Within DFT (PBEsol), BiLu2AsO8 (space group C2, #5) is found to have a lowest optical phonon at the zone centre (negative if imaginary) of 69.77 cm⁻¹, a mean electronic relative permittivity of 5.350 and a long-wavelength refractive index (mean over directions) of 2.313.
Within PET-OMat-S (machine-learned potential), HfGaSi (space group Imma) is found to have a lowest optical phonon at the zone centre (negative if imaginary) of 35.15 cm⁻¹.
Within r2SCAN meta-GGA, sinoite (Si2N2O) ((001) biaxial strain, ε = +4.5%) is found to have a lowest optical phonon at the zone centre (negative if imaginary) of 209.9 cm⁻¹, a mean lattice thermal conductivity at 300 K of 129.2 W/(m K) and a mean lattice thermal conductivity at 300 K with a single isotope of each element of 132.0 W/(m K).
Within HSE03, the vanadium palladium silicide V2PdSi2 (space group Immm, #71) is found to have a lowest optical phonon at the zone centre (negative if imaginary) of 128.7 cm⁻¹.
the sodium yttrium tungsten oxide NaYW2O8 (space group I-4, #82) (fixed NaBiW2O8 cell) was studied in DFT (PBEsol), where its lowest optical phonon at the zone centre (negative if imaginary) equals 78.48 cm⁻¹.
Within DFT (PBEsol), the tin titanium oxide SnTi2O (space group Cmmm, #65) is found to have a lowest optical phonon at the zone centre (negative if imaginary) of 95.23 cm⁻¹.
intermetallic AuSn2 (space group R-3m, #166) (under +1.5% shear between [11-20] and [0001]) was studied in SOGGA, where its lowest optical phonon at the zone centre (negative if imaginary) equals 102.8 cm⁻¹.
Within SevenNet-0 (machine-learned potential), the lanthanum rhodium phosphide LaRhP (space group P63/mmc, #194) is found to have a lowest optical phonon at the zone centre (negative if imaginary) of 41.99 cm⁻¹.
Within r2SCAN meta-GGA, GaAgSiSe4 (space group I-4, #82) is found to have a lowest optical phonon at the zone centre (negative if imaginary) of 47.49 cm⁻¹, a mean electronic relative permittivity of 6.540, a long-wavelength refractive index (mean over directions) of 2.557 and a birefringence (extraordinary less ordinary index) of -0.007.
Within SG4, the barium platinum oxide Ba2PtO4 (space group Cmmm, #65) is found to have a lowest optical phonon at the zone centre (negative if imaginary) of 63.26 cm⁻¹.
Within r2SCAN meta-GGA, SnCd4S3Se2 (space group Imm2, #44) (fixed Pb4SnS3Se2 cell) is found to have a lowest optical phonon at the zone centre (negative if imaginary) of -137.6 cm⁻¹.
VTaSi2As2 (space group P4mm, #99) was studied in r2SCAN meta-GGA, where its lowest optical phonon at the zone centre (negative if imaginary) equals 103.9 cm⁻¹.